Formula & Space group & System & Theory & Remark & Result \\
\hline
Li2Mg2Hf3N6 & P3m1 & - & r²SCAN & - & heat of formation -1.47 eV per atom \\
Cu$_{21}$W$_{11}$Se$_4$S$_{40}$ & C2 & - & r²SCAN & - & atomic volume 22.7 Å3/atom \\
SD-Li$_2$PO$_2$N & - & - & r²SCAN & - & heat of formation -2.05 eV per atom \\
Th3UC4 & Cmmm & - & r²SCAN & - & B$_0$ 135 GPa \\
HfTa$_2$C$_2$ & R$\bar{3}$m & - & r²SCAN, for its lowest face & - & surface energy 2.30 J m⁻²; electron work function 4.12 eV \\
CuIn & Pnma & - & r²SCAN & - & heat of formation 0.03 eV per atom \\
GaVF5 & C2/c & (001) surface & r²SCAN+U & may be polar & E$_{surf}$ 0.87 J m⁻² \\
Ba$_2$SiS$_3$F$_2$ & Pnma & - & r²SCAN+rVV10 & - & net spin moment 0.00 μB per atom \\
K$_2$NiP$_2$ & Cmcm & - & r²SCAN & - & net spin moment 0.00 μB per atom \\
CuHgZnAlTe$_4$ & I$\bar{4}$ & (110)-oriented surface & r²SCAN+rVV10 & - & E$_{surf}$ 0.64 J m⁻² \\
Au$_2$TiTe$_6$ & P$\bar{3}$m1 & - & r²SCAN+D4 & - & atomic volume 27.4 Å3/atom \\
AcAlP$_2$ & Pnma & - & r²SCAN & - & electronic part of the relative permittivity at the r²SCAN level 10.86 \\